Calculated properties

zinc-blende Si0.5Ge0.5, V_Ge, an ordered alloy, charge -2, spin 1, about D2d symmetry, nucleus: Ge with 4 Si at 2.40 to 2.43 Å, 2.43 Å from the atom with the most spin, mean of 8 alike by r²SCAN on HSE06 geometries (remark: a lower, rearranged state exists; the state is in doubt; the isotropic part lacks core polarization) → isotropic component of the germanium-73 hyperfine tensor -2.07 MHz, uniaxial part (A∥ − A_iso)/2 of the Ge-73 hyperfine tensor -0.51 MHz
diamond-cubic Ge in Fd-3m, N on Ge's site, at the measured lattice, charge 0, spin 1/2, about C3v symmetry, nucleus: Ge with 4 Ge at 2.45 to 2.47 Å, 6.35 Å from the atom with the most spin, mean of 6 alike by r²SCAN on HSE06 geometries (remark: probably depends on the cell's size; sensitive to the k-mesh; the isotropic part lacks core polarization) → isotropic component of the germanium-73 hyperfine tensor -11.8 MHz, uniaxial part (A∥ − A_iso)/2 of the Ge-73 hyperfine tensor -0.38 MHz
tetragonal GeO2, V_O, charge +1, spin 1/2, about C2v symmetry, nucleus: Ge with 6 O at 1.87 to 1.95 Å, 3.41 Å from the atom with the most spin by r²SCAN on HSE06 geometries (remark: this charge is never the stable one; the isotropic part lacks core polarization) → isotropic component of the germanium-73 hyperfine tensor -38.5 MHz, uniaxial part (A∥ − A_iso)/2 of the Ge-73 hyperfine tensor -1.32 MHz
Si, V_Si-Ge_Si associate, charge +1, spin 1/2, about Cs symmetry, nucleus: Ge with 3 Si at 2.40 to 2.44 Å, part of the defect, 3.78 Å from the atom with the most spin by r²SCAN on HSE06 geometries (remark: sensitive to the k-mesh; the isotropic part lacks core polarization) → isotropic component of the germanium-73 hyperfine tensor -34.0 MHz, uniaxial part (A∥ − A_iso)/2 of the Ge-73 hyperfine tensor -2.89 MHz